Computed values

| compound | space group | method | result |
|---|---|---|---|
| LiUI4Br2 | C2/m | r2SCAN+rVV10 | electric field gradient Vzz at Li -0.034 ×10²¹ V/m²; EFG asymmetry (Li) 0.31; abs(CQ) for Li 0.033 MHz; highest zero-field quadrupole resonance frequency of the Li nuclei 0.017 MHz; electric field gradient Vzz at I 16.1 ×10²¹ V/m²; EFG asymmetry (I) 0.70 |
| AlCu4Ce | Cmmm | r²SCAN | electric field gradient Vzz at Al -0.42 ×10²¹ V/m²; EFG asymmetry (Al) 0.80; abs(CQ) for Al 1.49 MHz; highest zero-field quadrupole resonance frequency of the Al nuclei 0.407 MHz |
| C2H7B7ClIP2 | P21/c | r2SCAN+rVV10 | electric field gradient Vzz at I 73.1 ×10²¹ V/m²; EFG asymmetry (I) 0.04; abs(CQ) for I 1216 MHz; highest zero-field quadrupole resonance frequency of the I nuclei 365 MHz; electric field gradient Vzz at Cl 24.3 ×10²¹ V/m²; EFG asymmetry (Cl) 0.06 |
| C3H4N2OS | P2_1/c | r2SCAN+rVV10 | electric field gradient Vzz at O -13.7 ×10²¹ V/m²; EFG asymmetry (O) 0.31; abs(CQ) for O 8.45 MHz; highest zero-field quadrupole resonance frequency of the O nuclei 2.49 MHz; electric field gradient Vzz at S -21.8 ×10²¹ V/m²; EFG asymmetry (S) 0.82 |
| Zr5S2 | C2/c | r²SCAN | electric field gradient Vzz at S 3.18 ×10²¹ V/m²; EFG asymmetry (S) 0.33; abs(CQ) for S 5.33 MHz; highest zero-field quadrupole resonance frequency of the S nuclei 2.71 MHz |
| PtTlNaO4 | Imma | r²SCAN | electric field gradient Vzz at Na -0.61 ×10²¹ V/m²; EFG asymmetry (Na) 0.44; abs(CQ) for Na 1.53 MHz; highest zero-field quadrupole resonance frequency of the Na nuclei 0.792 MHz; electric field gradient Vzz at Tl 31.4 ×10²¹ V/m²; EFG asymmetry (Tl) 0.68 |
| Co2Mn3FeP6O24 | P1 | r2SCAN+U | electric field gradient Vzz at Fe 2.18 ×10²¹ V/m²; EFG asymmetry (Fe) 0.79 |
| Hg2ZnO6Se | P-1 | r²SCAN | electric field gradient Vzz at Zn -2.42 ×10²¹ V/m²; EFG asymmetry (Zn) 0.83; abs(CQ) for Zn 7.14 MHz; highest zero-field quadrupole resonance frequency of the Zn nuclei 1.94 MHz; electric field gradient Vzz at Se -2.87 ×10²¹ V/m²; EFG asymmetry (Se) 0.22 |